DFT results

r²SCAN+U predicts that the (10-14) surface of MgNi4O8 in R-3m (ending in half a plane of Ni over 2 O) has a Ni surface-atom displacement along the outward normal, referenced to the slab center of 0.01 Å.

r²SCAN+rVV10 gives a Sc<sub>4</sub>AsTe<sub>4</sub>(101) slab in No. 12 (top layer ScTe<sub>2</sub> (out of Sc<sub>4</sub>AsTe<sub>4</sub>), then Sc<sub>3</sub>AsTe<sub>2</sub> (out of Sc<sub>4</sub>AsTe<sub>4</sub>) and Sc<sub>4</sub>AsTe<sub>4</sub>) a Sc surface-atom displacement along the outward normal, referenced to the slab center of -0.22 Å.

r2SCAN predicts that a La<sub>3</sub>SnO<sub>2</sub>(110) slab in No. 139 (top layer half a layer of La, then LaSnO<sub>2</sub>) has a La surface-atom displacement along the outward normal, referenced to the slab center of -0.42 Å.

r²SCAN+rVV10 predicts that a BaAgP(10-11) slab in No. 194 (top layer half a layer of Ba, then Ag) has a Ba surface-atom displacement along the outward normal, referenced to the slab center of -0.31 Å.

r²SCAN+rVV10 gives a Ga<sub>2</sub>Se<sub>5</sub>(001) slab in No. 12 (top layer half a layer of Se, then Se and GaSe) a Se surface-atom displacement along the outward normal, referenced to the slab center of -0.19 Å.

r2SCAN gives a (001) slab of kusachiite (copper bismuthate) (top layer CuO<sub>4</sub>, then 4 Bi) an O surface-atom displacement along the outward normal, referenced to the slab center of -0.18 Å and a Cu surface-atom displacement along the outward normal, referenced to the slab center of -0.07 Å.

r2SCAN gives a (110) slab of CaSeO<sub>4</sub> (calcium selenate) in No. 64 (top layer O, then O and CaSe) an O surface-atom displacement along the outward normal, referenced to the slab center of 0.03 Å.

r²SCAN+rVV10 predicts that a rock-salt indium(II) telluride(111) slab (top layer half a layer of In, then Te) has an In surface-atom displacement along the outward normal, referenced to the slab center of -0.04 Å.

r2SCAN predicts that a (100) slab of CoB (cobalt monoboride) in No. 62 (top layer Co, then B) has a Co surface-atom displacement along the outward normal, referenced to the slab center of -0.18 Å.

r2SCAN predicts that a (011) slab of KNH<sub>2</sub>SO<sub>3</sub> (potassium amidosulfonate) in No. 57 (top layer H, then N, H (out of HO), O (out of HO), O, S, O and 2 K) has a H surface-atom displacement along the outward normal, referenced to the slab center of -0.05 Å.

r2SCAN gives a (111) slab of Bi<sub>2</sub>O<sub>2</sub>(SeO<sub>4</sub>) in No. 68 (top layer O, then 2 Bi) an O surface-atom displacement along the outward normal, referenced to the slab center of 0.43 Å.

r²SCAN+rVV10 predicts that a TlSe-type InGaTe<sub>2</sub>(110) slab (top layer half a layer of In, then Te) has an In surface-atom displacement along the outward normal, referenced to the slab center of -0.40 Å.

r2SCAN gives the (10-13) surface of Ni2Si3 in P63/mmc (ending in Ni over NiSi) a Ni surface-atom displacement along the outward normal, referenced to the slab center of -2.11 Å.

r2SCAN predicts that a LaPdIn<sub>4</sub>(010) slab in No. 63 (top layer half a layer of In, then In) has an In surface-atom displacement along the outward normal, referenced to the slab center of -0.23 Å.

r2SCAN predicts that a SrPtAs(10-10) slab in No. 194 (top layer As (out of PtAs), then Pt (out of PtAs) and 2 Sr) has an As surface-atom displacement along the outward normal, referenced to the slab center of -0.20 Å.

r2SCAN gives a (001) slab of scrutinyite (lead(IV) oxide) (top layer O, then Pb) an O surface-atom displacement along the outward normal, referenced to the slab center of 0.06 Å.